With r2SCAN shifted to the HSE06 gap, we obtain for RbSc(SeO3)2 (P63mc) a refractive index at 589 nm (across c) of 1.85 and a refractive index at 589 nm (along c) of 1.68.

With r2SCAN shifted to the HSE06 gap, we obtain for CaHg2CdF8 (I-4m2) a refractive index at 589 nm (across c) of 1.67 and a refractive index at 589 nm (along c) of 1.66.

With r2SCAN+rVV10 shifted to the HSE06 gap, we obtain for C25H31O2Rh (P1) a refractive index at 589 nm (at 47° from b) of 1.68, a refractive index at 589 nm (at 39° from a) of 1.86 and a refractive index at 589 nm (at 51° from c) of 1.91.

With r2SCAN shifted to the HSE06 gap, we obtain for CaTiN2 (Pmmn) a refractive index at 589 nm (along a) of 2.92, a refractive index at 589 nm (along b) of 2.99 and a refractive index at 589 nm (along c) of 2.85.

Calculations on CsNiPS4 (I4/mcm) with r2SCAN+rVV10 shifted to the HSE06 gap yield a refractive index at 589 nm (across c) of 1.88 and a refractive index at 589 nm (along c) of 2.26.

Calculations on CsTb2Ag3Se5 (Cmcm) with r2SCAN+rVV10 shifted to the HSE06 gap yield a refractive index at 589 nm (along a) of 2.94, a refractive index at 589 nm (along b) of 2.89 and a refractive index at 589 nm (along c) of 3.02.

Calculations on NiC4O4·6H2O (P21/c) with r2SCAN+U+rVV10 shifted to the HSE06 gap yield a refractive index at 589 nm (along b) of 1.57, a refractive index at 589 nm (at 25° from c) of 1.59 and a refractive index at 589 nm (at 30° from a) of 1.80.

With r2SCAN+rVV10 shifted to the HSE06 gap, we obtain for BaMg2Sb2 (I4/mmm) a refractive index at 589 nm (across c) of 3.60 and a refractive index at 589 nm (along c) of 4.95.

With r2SCAN shifted to the HSE06 gap, we obtain for Hg6Si2O7 (C2/m) a refractive index at 589 nm (along b) of 2.23, a refractive index at 589 nm (at 4° from c) of 2.31 and a refractive index at 589 nm (nearly perpendicular to the bc plane) of 2.70. Experimentally, it has a refractive index of 2.1 (at 589 nm, least principal value).

With r2SCAN shifted to the HSE06 gap + spin-orbit coupling, we obtain for RbBiIn2Br6 (R3) a refractive index at 589 nm (across c) of 2.35 and a refractive index at 589 nm (along c) of 2.31.

Calculations on Tl2PuBr6 (P-31m) with r2SCAN+rVV10 shifted to the HSE06 gap yield a refractive index at 589 nm (across c) of 2.38 and a refractive index at 589 nm (along c) of 1.99.

Calculations on Tl2Cu2MnBr6 (C2/m) with r2SCAN+U+rVV10 shifted to the HSE06 gap yield a refractive index at 589 nm (at 3° from c) of 2.18, a refractive index at 589 nm (along b) of 2.20 and a refractive index at 589 nm (perpendicular to the bc plane) of 2.22.

With r2SCAN shifted to the HSE06 gap, we obtain for TlCuPaS3 (Cmcm) a refractive index at 589 nm (along a) of 2.75, a refractive index at 589 nm (along b) of 2.49 and a refractive index at 589 nm (along c) of 2.72.

With r2SCAN shifted to the HSE06 gap, we obtain for BaGa2O(BO3)2 (R32) a refractive index at 589 nm (across c) of 1.60 and a refractive index at 589 nm (along c) of 1.58.

Calculations on KNd2CuS4 (Cmcm) with r2SCAN shifted to the HSE06 gap yield a refractive index at 589 nm (along a) of 2.56, a refractive index at 589 nm (along b) of 2.46 and a refractive index at 589 nm (along c) of 2.65.

Calculations on CuScHfS4 (Imma) with r2SCAN shifted to the HSE06 gap yield a refractive index at 589 nm (along a) of 3.29, a refractive index at 589 nm (along b) of 3.27 and a refractive index at 589 nm (along c) of 3.26.

Calculations on Li10Se4S (R-3m) with r2SCAN shifted to the HSE06 gap yield a refractive index at 589 nm (across c) of 2.07 and a refractive index at 589 nm (along c) of 2.08.

With r2SCAN+U+rVV10 shifted to the HSE06 gap, we obtain for C4H9Li2MoNO9 (C2/m) a refractive index at 589 nm (at 22° from a) of 1.70, a refractive index at 589 nm (along b) of 1.79 and a refractive index at 589 nm (at 16° from c) of 1.80.

Calculations on Li3ErSc2Se6 (C2/m) with r2SCAN shifted to the HSE06 gap yield a refractive index at 589 nm (perpendicular to the ab plane) of 2.62, a refractive index at 589 nm (along b) of 2.86 and a refractive index at 589 nm (along a) of 2.86.

With r2SCAN+rVV10 shifted to the HSE06 gap, we obtain for CsLiBr2 (P4/nmm) a refractive index at 589 nm (across c) of 1.74 and a refractive index at 589 nm (along c) of 1.73.

With r2SCAN+rVV10 shifted to the HSE06 gap, we obtain for KGdSiTe4 (P21) a refractive index at 589 nm (perpendicular to the ab plane) of 2.82, a refractive index at 589 nm (along b) of 3.19 and a refractive index at 589 nm (along a) of 3.24.

With r2SCAN+rVV10 shifted to the HSE06 gap, we obtain for InAt (Cmcm) a refractive index at 589 nm (along a) of 4.29, a refractive index at 589 nm (along b) of 4.42 and a refractive index at 589 nm (along c) of 4.80.

With r2SCAN shifted to the HSE06 gap, we obtain for VO(AsO4) (P21/c) a refractive index at 589 nm (along b) of 2.07, a refractive index at 589 nm (nearly perpendicular to the ab plane) of 2.10 and a refractive index at 589 nm (at 9° from a) of 2.14.

With r2SCAN shifted to the HSE06 gap, we obtain for P3-NaVS2 a refractive index at 589 nm (across c) of 2.94 and a refractive index at 589 nm (along c) of 2.47.

With r2SCAN+rVV10 shifted to the HSE06 gap, we obtain for KAsBr4 (C2/c) a refractive index at 589 nm (along b) of 2.20, a refractive index at 589 nm (at 3° from a) of 2.22 and a refractive index at 589 nm (nearly perpendicular to the ab plane) of 2.36.

Calculations on Sc2(CN2)3 (R-3c) with r2SCAN shifted to the HSE06 gap yield a refractive index at 589 nm (across c) of 1.82 and a refractive index at 589 nm (along c) of 2.63.

Calculations on Ca3GeN3 (R-3) with r2SCAN shifted to the HSE06 gap yield a refractive index at 589 nm (across c) of 2.48 and a refractive index at 589 nm (along c) of 2.93.

Calculations on TiVBr6 (P-31m) with r2SCAN+U+rVV10 shifted to the HSE06 gap yield a refractive index at 589 nm (across c) of 2.21 and a refractive index at 589 nm (along c) of 0.17.

With r2SCAN+rVV10 shifted to the HSE06 gap, we obtain for BaAgPuTe3 (Cmcm) a refractive index at 589 nm (along a) of 2.85, a refractive index at 589 nm (along b) of 2.89 and a refractive index at 589 nm (along c) of 2.96.

With r2SCAN+rVV10 shifted to the HSE06 gap, we obtain for K10O3I4 (I4/mmm) a refractive index at 589 nm (across c) of 1.77 and a refractive index at 589 nm (along c) of 1.78.

Calculations on Ba5Sb2OSe (P4/mmm) with r2SCAN+rVV10 shifted to the HSE06 gap yield a refractive index at 589 nm (across c) of 3.20 and a refractive index at 589 nm (along c) of 3.43.

Calculations on LiYCr2O8 (I-4m2) with r2SCAN shifted to the HSE06 gap yield a refractive index at 589 nm (across c) of 2.18 and a refractive index at 589 nm (along c) of 2.31.